Compound	Case	Method	Remark	Result
hydroxylated α-Al2O3(0001) with a bridging OH density of 15.3 nm⁻²	those unreacted O-H bonds that were held in place (13 per cell) around the step O-H* + (O)2MoF4* → (O)3MoF3* + HF (earlier: MoF6 binds at O-H and loses F as HF, then the grafted group loses F as HF to another O-H), 1.4 nm² supercell	finite-field PBEsol	not checked against measurements; the product may have lower forms; each bond is taken as a local mode	summed infrared intensity of their stretches (after the step, field normal to the surface) 160 km/mol
amorphous HfO2 surface with 6.7 OH groups per nm²	those unreacted O-H bonds that were held in place (4 per cell) around the step O-HfCl3* + H2O → O-HfCl2(OH)* + HCl (earlier: HfCl4 binds at O-H and loses Cl as HCl), 1.2 nm² supercell	finite-field PBEsol	not checked against measurements; one small patch, and a learned potential made the glass; the product may have lower forms; each bond is taken as a local mode	summed infrared intensity of their stretches (after the step, field normal to the surface) 203 km/mol
(110)-oriented germanium with hydrogen surface termination outside the reaction site	those unreacted Ge-H bonds that were held in place (9 per cell) around the step SiH3* → SiH* + H2(g) (at two bonded surface atoms (Ge-SiH3 and Ge-H)), 1.4 nm² supercell	finite-field PBEsol	not checked against measurements; the product may have lower forms; each bond is taken as a local mode	summed infrared intensity of their stretches (after the step, field normal to the surface) 101 km/mol
OH-terminated α-cristobalite SiO2(101) with 4.9 single Si-OH groups per nm²	those unreacted O-H bonds that were held in place (5 per cell) around the step O-HfCl2(OH)* + H2O → O-HfCl(OH)2* + HCl (earlier: HfCl4 binds at O-H and loses Cl as HCl, then H2O replaces the grafted group's Cl with OH, releasing HCl), 1.6 nm² supercell	finite-field PBEsol	not checked against measurements; each bond is taken as a local mode	summed infrared intensity of their stretches (before the step, field normal to the surface) 211 km/mol